| compound | case | method | remark | result |
|---|---|---|---|---|
| am-InGaZnO₄ | O atom (bonded to 1 In, 1 Ga and 2 Zn; to 1 In, 1 Ga and 1 Zn without the defect; 3.92 Å from the defect) at interstitial H (charge +1; as a hydroxyl; nearest metals Zn at 2.2 Å, In at 2.6 Å, Ga at 2.7 Å, In at 2.8 Å and Ga at 2.9 Å) | r2SCAN | not checked against measurements; a learned potential made the glass; without the cell's charged background, about 0.2 eV higher per unit of positive charge; with the core hole its sign may differ | initial-state O 1s core-level shift (CLS) from the mean O binding energy in the defect-free film 0.49 eV; defect-induced initial-state shift in the O 1s binding energy of the same atom 0.44 eV |
| amorphous indium gallium zinc oxide with an atomic ratio of In:Ga:Zn = 3:1:1 | O atom (bonded to 2 In and 1 Ga; 3.77 Å from the defect) at an O vacancy (charge 0; the missing O was bonded to 3 In; nearest metals In at 1.9 Å, In at 1.9 Å, In at 2.0 Å, Ga at 3.5 Å and In at 3.8 Å) | r2SCAN | not checked against measurements; a learned potential made the glass; with the core hole its sign may differ | initial-state O 1s core-level shift (CLS) from the mean O binding energy in the defect-free film 0.20 eV; defect-induced initial-state shift in the O 1s binding energy of the same atom -0.03 eV |
| amorphous In-Ga-Zn oxide (In:Ga:Zn = 1:1:4) | O atom (neighbours Ga at 1.90 Å (which has 4 O), Zn at 2.02 Å (5 O), Zn at 2.07 Å (4 O), Zn at 2.10 Å (5 O); 3.96 Å from the defect) at an O vacancy (charge 0; the missing O was bonded to 1 In, 1 Ga and 1 Zn; nearest metals Ga at 1.4 Å, Zn at 1.5 Å, In at 2.8 Å, Ga at 3.3 Å and Zn at 3.5 Å) | r2SCAN | not checked against measurements; a learned potential made the glass; with the core hole its sign may differ | initial-state O 1s core-level shift (CLS) from the mean O binding energy in the defect-free film -0.06 eV; defect-induced initial-state shift in the O 1s binding energy of the same atom -0.48 eV |
| amorphous indium gallium zinc oxide with an atomic ratio of In:Ga:Zn = 1:3:6 | O atom (bonded to 4 Zn; 2.51 Å from the defect) at an O vacancy holding two H (charge 0; as two H on metals; the missing O was bonded to 1 Ga and 3 Zn; nearest metals Ga at 1.9 Å, Zn at 2.0 Å, Zn at 2.0 Å, Zn at 2.3 Å and Ga at 3.4 Å) | r2SCAN | not checked against measurements; a learned potential made the glass; with the core hole its sign may differ | initial-state O 1s core-level shift (CLS) from the mean O binding energy in the defect-free film -0.06 eV; defect-induced initial-state shift in the O 1s binding energy of the same atom 0.15 eV |
| indium zinc oxide (amorphous, 1 In per 3 Zn) | O atom (of a hydroxyl; neighbours Zn at 2.05 Å (which has 4 O), Zn at 2.09 Å (4 O), Zn at 2.13 Å (5 O); H at 0.968 Å; 0.97 Å from the defect) at interstitial H (charge +1; as a hydroxyl; nearest metals Zn at 2.3 Å, Zn at 2.4 Å, Zn at 2.5 Å, Zn at 2.6 Å and Zn at 2.7 Å) | r2SCAN | not checked against measurements; a learned potential made the glass; without the cell's charged background, about 0.2 eV higher per unit of positive charge; with the core hole its sign may differ | initial-state O 1s core-level shift (CLS) from the mean O binding energy in the defect-free film 0.66 eV; defect-induced initial-state shift in the O 1s binding energy of the same atom 1.12 eV |
| indium zinc oxide (amorphous, 2 In per 1 Zn) | O atom (bonded to 3 In; 3.40 Å from the defect) at interstitial H (charge +1; as a hydroxyl; nearest metals Zn at 2.3 Å, In at 2.6 Å, In at 2.7 Å, In at 2.8 Å and In at 2.8 Å) | r2SCAN | not checked against measurements; a learned potential made the glass; without the cell's charged background, about 0.2 eV higher per unit of positive charge; with the core hole its sign may differ | initial-state O 1s core-level shift (CLS) from the mean O binding energy in the defect-free film -0.44 eV; defect-induced initial-state shift in the O 1s binding energy of the same atom -0.01 eV |
| amorphous indium gallium zinc oxide with an atomic ratio of In:Ga:Zn = 4:1:1 | O atom (bonded to 3 In and 1 Zn; 2.93 Å from the defect) at interstitial H (charge -1; as H on metal; nearest metals In at 1.8 Å, In at 1.9 Å, Zn at 3.1 Å, In at 3.3 Å and Ga at 3.3 Å) | r2SCAN | not checked against measurements; a learned potential made the glass; usually not the lowest form at this charge; without the cell's charged background, about 0.2 eV higher per unit of positive charge; with the core hole its sign may differ | initial-state O 1s core-level shift (CLS) from the mean O binding energy in the defect-free film 0.17 eV; defect-induced initial-state shift in the O 1s binding energy of the same atom -0.10 eV |
| amorphous indium gallium zinc oxide with an atomic ratio of In:Ga:Zn = 2:1:1 | O atom (bonded to 1 In and 2 Ga; 3.37 Å from the defect) at an O vacancy (charge +2; the missing O was bonded to 1 In, 1 Ga and 2 Zn; nearest metals Zn at 1.9 Å, In at 2.4 Å, Zn at 2.8 Å, Ga at 2.8 Å and Ga at 3.6 Å) | r2SCAN | not checked against measurements; a learned potential made the glass; includes a lasting rearrangement of the glass; without the cell's charged background, about 0.2 eV higher per unit of positive charge; with the core hole its sign may differ | initial-state O 1s core-level shift (CLS) from the mean O binding energy in the defect-free film 0.57 eV; defect-induced initial-state shift in the O 1s binding energy of the same atom -0.06 eV |
| gallium zinc oxide (amorphous, 5 Ga per 1 Zn) | O atom (neighbours Ga at 1.81 Å (which has 4 O), Ga at 1.85 Å (4 O), Zn at 1.99 Å (4 O)), quenched, defect-free, sample ID 2 | r2SCAN | not checked against measurements; a learned potential made the glass | initial-state O 1s core-level shift (CLS) from the mean O binding energy in the defect-free film 0.17 eV |
| amorphous indium gallium zinc oxide with an atomic ratio of In:Ga:Zn = 1:3:2 | O atom (bonded to 2 In and 1 Ga; 3.81 Å from the defect) at an O vacancy holding one H (charge +1; as H on metal; the missing O was bonded to 1 In and 2 Ga; nearest metals Ga at 1.9 Å, Ga at 1.9 Å, In at 2.7 Å, Zn at 3.4 Å and In at 3.5 Å) | r2SCAN | not checked against measurements; a learned potential made the glass; without the cell's charged background, about 0.2 eV higher per unit of positive charge; with the core hole its sign may differ | initial-state O 1s core-level shift (CLS) from the mean O binding energy in the defect-free film -0.08 eV; defect-induced initial-state shift in the O 1s binding energy of the same atom 0.06 eV |